Crystal	Symmetry	System	Theory	Result
Mg₄Cd₄O(O₂)F₁₂	R3m	(112̄0) slab	r2SCAN+rVV10	ionization energy 5.1 eV
InGa₃Ge₂S₂	Pc	-	DFT (r2SCAN)	binding energy of a hydrogen-like donor 4.6 meV; orbital radius of a hydrogen-like donor 101.2 Å; static permittivity that screens a point charge 15.3